Computed values

COOH on Ru(10-15) precovered with C10H14 (p-cymene) at 0.6 per nm², 1.69 nm² cell, cymene: p-cymene by optB88-vdW//rev-vdW-DF2 (remark: the same calculation in rev-vdW-DF2 missed its lab check on clean surfaces; the search may have missed a lower arrangement of the layer; the clean surface's cell may differ in width) → ΔE_ads relative to the clean surface (positive = weaker adsorption) -0.05 eV
Mo(CO)6 adsorbed on H-precovered Mo(321) with 10.8 H atoms per nm², 1.67 nm² surface supercell by rev-vdW-DF2 (remark: this method missed its lab check on clean surfaces; it may split as it lands; an adsorbed state may be short-lived) → ΔE_ads relative to the clean surface (positive = weaker adsorption) 1.68 eV